DFT results

optB88-vdW gives La2TaPt4Si3 (P-4m2) an electronic DOS in a window of about ±0.2 eV centered on the Fermi energy of 0.610 states/eV per atom.